DFT results

Formula  Space group  Case  Theory  Energy of substitution [eV]
ScRh2Si2  I4/mmm  Ag substituting for Rh, 1 in 10  MACE-MPA-0 (machine-learned potential)  2.20